First-principles data

Ge6MoWCo4 (I4/mmm)
functional: HSE06 hybrid DFT
energy of formation: 0.35 eV/atom

CaTiPt2Ge (I-4m2)
functional: DFT (PBEsol)
energy of formation: -0.84 eV/atom